* adsorbed CF2 on hydroxylated anatase-TiO2(001), 4.7 terminal OH/nm², undissociated, 0.78 molecules/nm²: RPBE-D3//r2SCAN+rVV10 (remark: not checked against measurements; the gap nearly closes, so it's sensitive to the cell and method; the real surface's reconstruction is left out; a bond of the surface opens) adsorption energy (negative if bound) -1.08 eV
* PhSH adsorbed on β-Si3N4(0001) with 6.0 NH2 and 6.0 NH per nm², undissociated, 0.67 molecules/nm²: rev-vdW-DF2//r2SCAN+rVV10 (remark: not checked against measurements) adsorption energy (negative if bound) -0.49 eV
* the gas-phase reaction Zr(NEtMe)(OMe)3 → Zr(NEtMe)(OMe)2 + OMe: a collision-limit estimate on r2SCAN-D4//PBE0-D3(BJ) (remark: not checked against measurements) log10 of an upper bound on the high-pressure rate constant in s⁻¹ at 200 °C -29.4, log10 of an upper bound on the high-pressure rate constant in s⁻¹ at 300 °C -20.9, log10 of an upper bound on the high-pressure rate constant in s⁻¹ at 400 °C -14.8
* gaseous CCl2, name: dichloromethylene: r2SCAN-D4//ωB97X-D3(BJ) (remark: not checked against measurements) VEA 1.34 eV, VDE of the anion 2.05 eV
* Rh in Fm-3m, O adatom on the (111) surface, stepped (332) slab, no reconstruction, step type: B (close-packed, triangular microfacet), terrace width: 12.3 Å, coverage: 1 O per 8.0 Å of step, site: step, bonded neighbors: 2 edge Rh: r2SCAN+rVV10 on rescaled PBEsol geometries (remark: not checked against measurements; run without spin, though the metal is nearly magnetic) energy relative to the most stable terrace site -0.12 eV
* a-InGaZnO4 at a low density of 5.24 g/cm³, In atom (bonded to 5 O at 2.05 to 2.24 Å), quenched structure 8, no defects: LAK on r2SCAN geometries (remark: such values missed their lab check, which had only other elements; a learned potential made the glass) nuclear quadrupole interaction constant C_Q(¹¹⁵In) 139 MHz
* Co in P63/mmc, interstitial O at the basal ⟨a⟩ edge dislocation, Burgers vector 1/3⟨11-20⟩, line along ⟨1-100⟩, glide plane (0001), one defect per 8.7 Å of line: r2SCAN on RPBE geometries (remark: this method missed its lab check in other metals; this method wrongly puts fcc cobalt below hcp) segregation energy to the dislocation, sign chosen so that positive means attraction 0.49 eV
* hydrogen interstitial close to the amorphous SiO2/amorphous InGaZnO4 interface, d = 0.3 Å from interface 2 into a-SiO2, bonding: 1 O (q = +1), 1 In + 1 Zn (q = -1): HSE06 (remark: one site in one model; one charge is only metastable; the H stays a proton, with its electrons on the stack's own atoms; a charge may be bound only by the small cell; its depth differs with its charge; this method missed its lab check; includes rebonding) charge transition level above the a-InGaZnO4 VBM for 0 → +1, at the fixed geometry of the initial charge state 2.45 eV, energy gained by relaxing the defect in charge state +1 from the geometry of charge state 0 0.99 eV, ΔQ (+1/0) 10.3 amu^½ Å
* reaction Ir(acac)3(g) + AlI3(g) + 21/2 H2(g) → IrAl(s) + 15/2 C2H4(g) + 3/2 I2(g) + 6 H2O(g), acac: acetylacetonate: r2SCAN+rVV10//rev-vdW-DF2 (remark: this method missed its lab check, putting depositions too far uphill) electronic reaction energy ΔEr 1.24 eV, Gibbs free energy change at 200 °C for gaseous reactants and products each at 1 bar -0.81 eV, Gibbs free energy change at 300 °C for gaseous reactants and products each at 1 bar -1.48 eV, Gibbs free energy change at 400 °C for gaseous reactants and products each at 1 bar -2.11 eV
* adsorbed CHNH on Al/Ni-terminated NiAl(110): RPBE//rev-vdW-DF2 (remark: the same calculation in rev-vdW-DF2 missed its lab check) formation energy E_f with respect to gaseous CH4, NH3 and H2 2.31 eV
* W in Pm-3n, interstitial H atom, additional low-lying site, H in 4-fold W coordination, offset by 1.79 Å from the nearest unrelaxed W position: r2SCAN d_min(H-W) 1.86 angstrom
* dissociation of gaseous AsI3⁺ into AsI2 and I⁺: ωB97M-V//ωB97X-D3(BJ) (remark: not checked against measurements) ΔE of dissociation at 0 K 3.12 eV
* the reaction SiBr2I* → SiBr2* + I* on Si-terminated C54-TiSi2(111): harmonic transition-state theory on RPBE//rev-vdW-DF2 base-10 logarithm of the forward reaction rate constant in s⁻¹ at 200 °C 12.1, base-10 logarithm of the forward reaction rate constant in s⁻¹ at 300 °C 12.1, base-10 logarithm of the forward reaction rate constant in s⁻¹ at 400 °C 12.2, log10 of the reverse rate constant in s⁻¹ at 300 °C, per site at unit coverages 10.2
* amorphous In-Ga oxide (In:Ga = 1:5), Ga atom (bonded to 4 O; 2.29 Å from the defect) at interstitial H (charge +1; as a hydroxyl; nearest metals Ga at 2.3 Å, Ga at 2.4 Å, Ga at 2.5 Å, Ga at 2.8 Å and Ga at 3.4 Å): r2SCAN (remark: not checked against measurements; a learned potential made the glass; includes a lasting rearrangement of the glass; without the cell's charged background, about 0.2 eV higher per unit of positive charge; with the core hole its sign may differ) Ga 1s BE shift (initial state only) vs. mean Ga BE of the defect-free film -0.01 eV, initial-state chemical shift of the Ga 1s XPS binding energy from the same atom's defect-free value -0.10 eV
* Si(100) (2×1) reconstructed surface with every dimer atom capped by one Cl, reaction B2H6 → B2H5* + H* (opening one of the surface's Si-Si bonds), cell footprint 1.18 nm²: r2SCAN+rVV10 length of the B-Si bond created by the reaction, measured in the product 2.03 angstrom, length of the H-Si bond created by the reaction, measured in the product 1.49 angstrom
* C in Fd-3m, Ni on a lattice site, N↑ − N↓ equivalent to 0 μB at q = +2 and 1 μB at q = +1: r2SCAN (remark: the carrier changes its orbital on the way; such barriers missed their lab check, and real ones can be far lower) classical activation energy for hole capture at charge +1, from the CC diagram 0.03 eV, Marcus barrier for hole capture in charge state +1 0.03 eV
* a-Hf2Si2O5N2, reaction Si-O + HF → Si-F + H-O of one molecule with one Si-O bond, at one 1.59 Å bond picked as typical, with the attacked Si bonded to 2 O and 2 N, and the leaving O to 1 Si and 1 Hf at an angle of 171° to the bond: PBE0-D3(BJ) on r2SCAN+rVV10 geometries (remark: barely checked against measurements; a learned potential made the glass; other bonds change too; probably about 0.2 eV too low, to judge by coupled cluster on molecules; the search is unsure in glasses with a metal; the attacked bond doesn't fully break) ΔE‡ (relative to the separated gas molecule and glass) 0.65 eV
* a free-standing (001) film of 6 cation layers cut from tetragonal (P42/nmc) HfO2, indexed on a 3.6 × 3.6 × 5.2 Å cell, with 2 HF taken up on each face per 25 Å² cell: r2SCAN+rVV10 (remark: not checked against measurements; it may have no barrier to the lower form; only metastable) E_surf (mean of both faces, relative to the crystal and free HF at 0 K) -0.5 J m-2, energy above the monoclinic bulk (space group P21/c), with HF referenced to the free molecule at 0 K -16.8 meV per cation, E_ads per HF on the clean slab (negative if exothermic) -1.842 eV, ΔE above the lowest-energy configuration found for the same film 128 meV per cation
* the gas-phase dissociative ionization e⁻ + SiCl2(OSiMe3) → SiCl2 + OSiMe3⁺ (rearranged) + 2 e⁻: r2SCAN-D4//ωB97X-D3(BJ) (remark: not checked against measurements) reaction threshold energy from thermochemistry at 0 K 10.12 eV
* Ta5Sb4 in I4/m, crystal structure from r2SCAN: LAK + Boltzmann transport with a constant mean free path (remark: not checked against measurements) three-axis average of the transverse orbital MR at a field-mean free path product of 100 T nm 3.1 %, three-axis average of the transverse orbital MR at a field-mean free path product of 1000 T nm 82 %, longitudinal orbital magnetoresistance Δρ/ρ at Bℓ = 100 T nm, averaged over three axes 2.2 %, longitudinal orbital magnetoresistance Δρ/ρ at Bℓ = 1000 T nm, averaged over three axes 51 %
* polar orthorhombic (Pca21) HfO2 with Sc on 12.5% of the cation sites and Nb on 12.5% of the cation sites, stress-free, one quasi-random Hf24Sc4Nb4O64 cell, single domain, axis 1 the long one and 3 along the polarization as counted from fluorite: r2SCAN+rVV10 (remark: not checked against measurements) elastic tensor component C11 377 GPa, elastic tensor component C22 400 GPa, elastic tensor component C33 392 GPa, elastic tensor component C23 127 GPa, elastic tensor component C13 105 GPa, elastic tensor component C12 141 GPa
* wurtzite GaN, substitutional Cd on the Ga site, most stable geometry for each charge state: DD-r2SCAN (remark: not checked against measurements) relaxation volume in charge state -1 with the Fermi level at the valence band maximum 8.6 Å³, relaxation volume for q = -1, EF at the CBM 2.6 Å³, change in formation energy per unit tensile biaxial strain in the (001) plane for charge state -1 with the Fermi level at the valence band maximum -145 meV/%, slope of defect formation energy vs. tensile strain, uniaxial stress along [100], charge -1, Fermi level at the valence band edge -49 meV/%
* gas-phase reaction Cu(hfac)(vtms) → Cu(vtms) + hfac, hfac: hexafluoroacetylacetonato, vtms: vinyltrimethylsilane: PBE0-D3(BJ) (remark: not checked against measurements) bond dissociation enthalpy (BDE) at 298 K 487.8 kJ mol⁻¹, ΔS_rxn at 298 K and 1 bar 231 J/(mol K)
* RhSi(011) surface reaction cyclo[CH(SiCl3)CHCHCHCH]* → cyclo[CH(SiCl2)CHCHCHCH]* + Cl* (MnP-type phase, silicon termination, unit cell with b < a < c): harmonic transition-state theory on optB88-vdW//rev-vdW-DF2 (remark: the same calculation in rev-vdW-DF2 missed its lab check on barriers) base-10 logarithm of the forward reaction rate constant in s⁻¹ at 200 °C 1.1, base-10 logarithm of the forward reaction rate constant in s⁻¹ at 300 °C 3.3, base-10 logarithm of the forward reaction rate constant in s⁻¹ at 400 °C 4.8, log10 of the reverse rate constant in s⁻¹ at 300 °C, per site at unit coverages -10.2, log₁₀ of the surface reaction probability per collision from the gas phase at 300 °C -1.1